{"formula": "Ga2O3 in the amorphous phase", "case": "Ga atom (bonded to 4 O; 3.71 Å from the defect) at an O vacancy (charge +2; the missing O was bonded to 3 Ga; nearest metals Ga at 2.0 Å, Ga at 2.1 Å, Ga at 2.7 Å, Ga at 3.0 Å and Ga at 3.0 Å)", "xc": "DFT-r2SCAN", "remark": "not checked against measurements; a learned potential made the glass; without the cell's charged background, about 0.2 eV higher per unit of positive charge; with the core hole its sign may differ", "initial-state ΔBE(Ga 1s) vs. the Ga mean in the defect-free film [eV]": 0.30, "initial-state contribution to the Ga 1s binding energy shift, referenced to the same atom with no defect present [eV]": 0.26}
{"formula": "amorphous InGaZnO4 of low density (5.24 g/cm³)", "case": "Ga atom (bonded to 4 O; 2.49 Å from the defect) at interstitial H (charge -1; as H on metal; nearest metals Ga at 1.6 Å, Ga at 2.5 Å, In at 2.7 Å, Ga at 3.2 Å and Ga at 3.8 Å)", "xc": "DFT-r2SCAN", "remark": "not checked against measurements; a learned potential made the glass; usually not the lowest form at this charge; without the cell's charged background, about 0.2 eV higher per unit of positive charge; with the core hole its sign may differ", "initial-state ΔBE(Ga 1s) vs. the Ga mean in the defect-free film [eV]": -0.15, "initial-state contribution to the Ga 1s binding energy shift, referenced to the same atom with no defect present [eV]": 0.03}
{"formula": "amorphous InGaO_x (In/Ga = 1/2)", "case": "Ga atom (bonded to 4 O; to 5 O without the defect; 3.67 Å from the defect) at an O vacancy holding two H (charge +2; as one H on metal and a hydroxyl; the missing O was bonded to 4 Ga; nearest metals Ga at 1.8 Å, Ga at 2.0 Å, Ga at 2.2 Å, Ga at 2.2 Å and Ga at 3.3 Å)", "xc": "DFT-r2SCAN", "remark": "not checked against measurements; a learned potential made the glass; without the cell's charged background, about 0.2 eV higher per unit of positive charge; with the core hole its sign may differ", "initial-state ΔBE(Ga 1s) vs. the Ga mean in the defect-free film [eV]": 0.54, "initial-state contribution to the Ga 1s binding energy shift, referenced to the same atom with no defect present [eV]": 0.38}
{"formula": "amorphous GaZnO_x (Ga/Zn = 1/1)", "case": "Ga atom (bonded to 4 O; 3.11 Å from the defect) at an O vacancy holding one H (charge +1; as H on metal; the missing O was bonded to 2 Ga and 1 Zn; nearest metals Zn at 1.9 Å, Ga at 2.1 Å, Ga at 2.2 Å, Ga at 3.2 Å and Zn at 3.2 Å)", "xc": "DFT-r2SCAN", "remark": "not checked against measurements; a learned potential made the glass; without the cell's charged background, about 0.2 eV higher per unit of positive charge; with the core hole its sign may differ", "initial-state ΔBE(Ga 1s) vs. the Ga mean in the defect-free film [eV]": 0.11, "initial-state contribution to the Ga 1s binding energy shift, referenced to the same atom with no defect present [eV]": -0.08}
{"formula": "amorphous In-Ga-Zn-O (In:Ga:Zn = 1:2:1)", "case": "Ga atom (bonded to 4 O; to 5 O without the defect; 2.07 Å from the defect) at an O vacancy holding two H (charge +2; as one H on metal and a hydroxyl; the missing O was bonded to 2 In, 1 Ga and 1 Zn; nearest metals Zn at 2.0 Å, Ga at 2.1 Å, In at 2.5 Å, In at 2.9 Å and Ga at 3.2 Å)", "xc": "DFT-r2SCAN", "remark": "not checked against measurements; a learned potential made the glass; without the cell's charged background, about 0.2 eV higher per unit of positive charge; with the core hole its sign may differ", "initial-state ΔBE(Ga 1s) vs. the Ga mean in the defect-free film [eV]": 0.35, "initial-state contribution to the Ga 1s binding energy shift, referenced to the same atom with no defect present [eV]": 0.10}
{"formula": "amorphous InGaO_x (In/Ga = 1/1)", "case": "Ga atom (bonded to 5 O; 2.86 Å from the defect) at interstitial H (charge -1; as H on metal; nearest metals In at 1.8 Å, Ga at 2.3 Å, Ga at 2.9 Å, In at 3.0 Å and Ga at 3.2 Å)", "xc": "DFT-r2SCAN", "remark": "not checked against measurements; a learned potential made the glass; usually not the lowest form at this charge; without the cell's charged background, about 0.2 eV higher per unit of positive charge; with the core hole its sign may differ", "initial-state ΔBE(Ga 1s) vs. the Ga mean in the defect-free film [eV]": -0.33, "initial-state contribution to the Ga 1s binding energy shift, referenced to the same atom with no defect present [eV]": -0.03}
{"formula": "amorphous In-Ga-Zn oxide (In:Ga:Zn = 4:2:3)", "case": "Ga atom (bonded to 5 O; 3.56 Å from the defect) at an O vacancy holding two H (charge 0; as two H on metals; the missing O was bonded to 4 In; nearest metals In at 2.1 Å, In at 2.2 Å, In at 2.6 Å, In at 2.6 Å and In at 3.3 Å)", "xc": "DFT-r2SCAN", "remark": "not checked against measurements; a learned potential made the glass; with the core hole its sign may differ", "initial-state ΔBE(Ga 1s) vs. the Ga mean in the defect-free film [eV]": -0.27, "initial-state contribution to the Ga 1s binding energy shift, referenced to the same atom with no defect present [eV]": -0.23}
{"formula": "amorphous In-Ga-Zn-O (In:Ga:Zn = 2:3:1)", "case": "Ga atom (bonded to 5 O; 2.99 Å from the defect) at interstitial H (charge -1; as H on metal; nearest metals Ga at 1.6 Å, In at 2.2 Å, Ga at 3.0 Å, Zn at 3.0 Å and Ga at 3.3 Å)", "xc": "DFT-r2SCAN", "remark": "not checked against measurements; a learned potential made the glass; usually not the lowest form at this charge; includes a lasting rearrangement of the glass; without the cell's charged background, about 0.2 eV higher per unit of positive charge; with the core hole its sign may differ", "initial-state ΔBE(Ga 1s) vs. the Ga mean in the defect-free film [eV]": 0.35, "initial-state contribution to the Ga 1s binding energy shift, referenced to the same atom with no defect present [eV]": 0.04}